| Compound | Symmetry | System | Method | Formation energy E$_{f}$ [eV] |
|---|---|---|---|---|
| CdZnO2 | P-4m2 | neutral Cd-on-Zn antisite, 32-atom cell, from the pure elements | PBEsol | 1.03 |